Compound & Space group & Functional & Static permittivity \\
\hline
Hg2GeSe4 & I-4 & r²SCAN and r²SCAN+rVV10 & 17.2 \\